compound  symmetry  method  result
trigonal PuRhAcO6  P312, no. 149  r2SCAN+U  average net Bader charge per Rh atom 1.48 e; average net Bader charge per Ac atom 2.41 e; average net Bader charge per Pu atom 2.59 e; average net Bader charge per O atom -1.08 e
hexagonal TaLaSi3  P63/mmc, no. 194  DFT (r2SCAN)  average net Bader charge per La atom 1.53 e; average net Bader charge per Ta atom 0.83 e; average net Bader charge per Si atom -0.78 e
rhombohedral Tl4K3RbBr8  R-3m, no. 166  r2SCAN+rVV10  average net Bader charge per Rb atom 0.83 e; average net Bader charge per K atom 0.84 e; average net Bader charge per Tl atom 0.67 e; average net Bader charge per Br atom -0.75 e
orthorhombic Ni2ZrSc3  Pmc21, no. 26  DFT (r2SCAN)  average net Bader charge per Sc atom 1.33 e; average net Bader charge per Zr atom 1.01 e; average net Bader charge per Ni atom -2.50 e